DFT results

GGA-PBEsol gives Mg2 Pd2 Sc1 (C2/m) (uniaxial strain ε = +0.8% along [001]) a d_max from Mg to its first coordination shell of 3.401 Å and a mean ε_trans of -0.371 %.

r²SCAN+rVV10 gives Sn2GeS5Se (P3m1) (remark: doubtful: the gap is so narrow that the bands may be inverted) a me* of 0.51 m_0.

GAM predicts that Al1 As2 In3 Sb2 (Pmm2) has a volume per atom of 33 A^3/atom.

BEEF-vdW predicts that Cu1 Pt1 Ti4 (P4/mmm) (lattice fixed to that of Ti4PtAg) has a calculated energy gap of 0.0 eV.

r²SCAN gives Cu1 Lu1 S3 Sn1 (P2_1/m) a bulk elastic modulus of 46 GPa.

PET-OMAD-S (machine-learned potential) gives Ba1 Ni1 Sn3 (I4mm) ((001) in-plane biaxial strain of -1%) (remark: without LO-TO splitting) an ω_max(Γ) of 205 cm⁻¹.

GGA-PBEsol predicts that Bi2InTe2Se2Cl (Cm) has a ρ of 7.165 g/cm^3, an average nearest-neighbor distance ⟨dNN⟩ of 2.853 Å, a length of lattice vector a of 13.33 Å, a unit-cell parameter b of 4.164 Å, a cell length c of 9.349 Å and a lattice angle β of the conventional cell of 118.8 °.

PBE0@PBE predicts that sodium hexafluoroantimonate(V) (R-3) (lattice fixed to that of NaBiF6) has a calculated minimum direct band gap of 8.517 eV.

PBEsol on HSE06 bands + spin-orbit coupling predicts that CdI2-type hafnium disulphide has a mean mobility of electrons over crystal directions at room temperature of 29.40 cm2/V·s, an ab-plane electron mobility μe at room temperature of 37.76 cm2/V·s, a c-axis electron mobility μn (300 K) of 12.68 cm2/V·s, a p-type carrier mobility at room temperature (orientational average) of 21.97 cm2/V·s, a hole mobility perpendicular to the c axis at room temperature of 9.216 cm2/V·s and a 300 K hole mobility along the crystallographic c axis of 47.47 cm2/V·s.

GGA-PBEsol predicts that Al2 In2 P3 Sb1 (R3m) (+2% (11-20) biaxial strain, out-of-plane dimension fixed) (remark: doubtful: the gap is so narrow that the bands may be crossed or inverted) has a calculated minimum direct band gap of 0.098 eV.

r²SCAN gives potassium gallium disulfide (I4/mcm) a low-frequency dielectric constant of 8.

r²SCAN predicts that Zr6C5 (C2/m) has an electrical resistivity at 300 K of 20 μΩ cm.